V4S7 (P-3), element: S
functional: DFT-r2SCAN
avg. screening shift (S 2p3/2): -0.32 eV